Task: estimate the r2SCAN+rVV10 result for barium plutonium bromide (BaPuBr₄) (C2/c, no. 15).
Answer: hole effective mass at 2° from the c axis 18 m₀

Q: What does r2SCAN+rVV10 give for potassium gold tin sulfide (K₂Au₂SnS₄) (P1̄, no. 2)?
A: The valence-band hole effective mass at an angle of 9° to the reciprocal axis a* is 0.70 m₀, the hole mass m_h at 8° off the b-axis is 1.5 m₀ and the hole mass 9° off the ab-plane normal is 2.3 m₀.

Q: What does r2SCAN+U give for calcium nickel oxide (CaNiO₃) (P6₃/mmc, no. 194)?
A: The in-plane (ab) hole effective mass is 1.2 m₀ and the hole mass parallel to the c-axis is 3.0 m₀.

Q: What does r²SCAN give for thallium copper zirconium selenide (TlCuZrSe₃) (Cmcm, no. 63)?
A: The hole effective mass along a is 0.23 m₀, the hole mass parallel to the c-axis is 0.69 m₀ and the hole effective mass along [010] is 33 m₀.

Task: estimate the r²SCAN result for potassium lithium sulfide (KLiS) (P6₃/mmc, no. 194).
Answer: in-plane (ab) hole effective mass 1.1 m₀ and hole mass parallel to the c-axis 5.0 m₀

Task: estimate the r2SCAN+rVV10 result for C16H15NO3S (P-1).
Answer: hole effective mass at 6° from [11̄0] 3.4 m₀, hole effective mass at 25° from [111̄] 23 m₀ and hole effective mass at 2° from [111] 48 m₀

Task: estimate the r2SCAN+rVV10 result for thallium praseodymium yttrium selenide (Tl₂PrYSe₄) (P2/m, no. 10).
Answer: hole effective mass m_h* normal to the (001) plane 0.18 m₀, hole effective mass along [010] 0.40 m₀ and hole effective mass along a 0.40 m₀

Task: estimate the r2SCAN+rVV10 result for Ce2SiCl2 (R-3m).
Answer: in-plane (ab) hole effective mass 27 m₀

Task: estimate the r²SCAN result for bismuth orthoarsenate (Pmn2₁, no. 31).
Answer: hole effective mass along [010] 0.71 m₀, hole effective mass along a 0.72 m₀ and hole mass parallel to the c-axis 1.8 m₀

Q: What does r2SCAN+rVV10 give for RhI₂Br (C2/m, no. 12)?
A: The hole effective mass along [010] is 1.8 m₀, the hole mass parallel to the c-axis is 2.4 m₀ and the m_h* normal to the bc plane is 3.1 m₀.

Q: What does r²SCAN give for Li3TiF8 (Cmcm)?
A: The hole mass parallel to the c-axis is 5.2 m₀, the hole effective mass along a is 7.0 m₀ and the hole effective mass along [010] is 11 m₀.

Q: What does r2SCAN+rVV10 give for C₁₂H₁₂N₂O₆ (P1̄, no. 2)?
A: The valence-band hole effective mass at an angle of 5° to a is 1.8 m₀, the hole effective mass at 13° from [111] is 8.7 m₀ and the hole effective mass at 6° from [011̄] is 15 m₀.

Q: What does r2SCAN+rVV10 give for CsInP2S7 (C2)?
A: The hole effective mass along [010] is 0.89 m₀, the valence-band hole effective mass at an angle of 12° to the reciprocal axis a* is 2.0 m₀ and the hole effective mass at 12° from the c axis is 7.2 m₀.

Q: What does r2SCAN+rVV10 give for C8H10K4O13 (C2)?
A: The hole mass 3° off the ab-plane normal is 5.0 m₀, the hole effective mass along [010] is 9.5 m₀ and the valence-band hole effective mass at an angle of 3° to a is 24 m₀.

Q: What does r2SCAN+U give for Na₃FeSiO₄(CO₃) (P2₁/m, no. 11)?
A: The hole effective mass along [010] is 2.0 m₀, the hole effective mass along a is 18 m₀ and the hole mass parallel to the c-axis is 43 m₀.

Task: estimate the r2SCAN+rVV10 result for PdSO3 (P21/m).
Answer: hole effective mass at 18° from the c axis 0.85 m₀, hole effective mass along [010] 1.7 m₀ and valence-band hole effective mass at an angle of 18° to the reciprocal axis a* 4.5 m₀

Task: estimate the r²SCAN result for potassium tantalum vanadium oxide (K₂TaVO₆) (P4mm, no. 99).
Answer: in-plane (ab) hole effective mass 1.1 m₀

Q: What does r2SCAN+rVV10 give for C16H12ClNO2S (Cc)?
A: The hole effective mass along [010] is 3.3 m₀ and the hole effective mass at 4° from the c axis is 37 m₀.

Q: What does r²SCAN give for aluminum(III) oxide (P2₁/c, no. 14)?
A: The hole effective mass along [010] is 2.7 m₀, the valence-band hole effective mass at an angle of 5° to a is 3.6 m₀ and the hole mass 5° off the ab-plane normal is 6.8 m₀.

Q: What does r²SCAN give for Rb₂VO₂F₃ (Pnma, no. 62)?
A: The hole effective mass along [010] is 2.3 m₀ and the hole effective mass along a is 19 m₀.

Task: estimate the r2SCAN+rVV10 result for NaPbScCl6 (P-31c).
Answer: in-plane (ab) hole effective mass 2.8 m₀ and hole mass parallel to the c-axis 8.9 m₀

Task: estimate the r²SCAN result for BaSmCuO₂(BO₃) (P4bm, no. 100).
Answer: in-plane (ab) hole effective mass 0.39 m₀

Q: What does r2SCAN+rVV10 give for Sr2P3 (P21/c)?
A: The hole mass parallel to the c-axis is 1.7 m₀, the m_h* normal to the bc plane is 4.6 m₀ and the hole effective mass along [010] is 6.0 m₀.

Task: estimate the r2SCAN+rVV10 result for cesium rubidium indium phosphide (CsRb₂InP₂) (Ibam, no. 72).
Answer: hole effective mass along a 2.0 m₀, hole mass parallel to the c-axis 2.4 m₀ and hole effective mass along [010] 4.9 m₀

Q: What does r²SCAN give for ordered Mg₀.₅Zn₀.₅S (R3m, no. 160)?
A: The in-plane (ab) hole effective mass is 0.75 m₀ and the hole mass parallel to the c-axis is 3.0 m₀.

Task: estimate the r2SCAN+U result for La₂FeGeO₆ (P1̄, no. 2).
Answer: hole effective mass at 8° from [11̄1̄] 4.5 m₀ and hole effective mass at 7° from [11̄1] 4.9 m₀

Q: What does r2SCAN+rVV10 give for Cs₂ZrI₄Br₂ (C2/m, no. 12)?
A: The hole effective mass along [010] is 0.75 m₀, the hole effective mass at 14° from the c axis is 5.0 m₀ and the valence-band hole effective mass at an angle of 14° to the reciprocal axis a* is 20 m₀.

Task: estimate the r2SCAN+rVV10 result for AgAsBr4 (C2/c).
Answer: hole mass 4° off the ab-plane normal 0.27 m₀, hole effective mass along [010] 1.3 m₀ and valence-band hole effective mass at an angle of 4° to a 2.2 m₀

Task: estimate the r²SCAN result for sodium magnesium hydride (Na₄MgH₆) (Cc, no. 9).
Answer: hole effective mass along a 3.6 m₀, hole effective mass along [010] 5.2 m₀ and hole effective mass m_h* normal to the (001) plane 24 m₀

Q: What does r²SCAN give for scandium sesquioxide (R3̄, no. 148)?
A: The in-plane (ab) hole effective mass is 2.5 m₀ and the hole mass parallel to the c-axis is 5.8 m₀.

Q: What does r2SCAN+rVV10 give for calcium lanthanum gold telluride (CaLaAuTe₃) (Cmcm, no. 63)?
A: The hole mass parallel to the c-axis is 0.49 m₀, the hole effective mass along a is 0.73 m₀ and the hole effective mass along [010] is 1.6 m₀.

Q: What does r2SCAN+rVV10 give for C₁₂H₁₀Br₂CdN₄S₂ (C2/c, no. 15)?
A: The hole effective mass at 11° from [101] is 1.8 m₀, the hole effective mass along [010] is 3.1 m₀ and the hole effective mass at 17° from [101̄] is 14 m₀.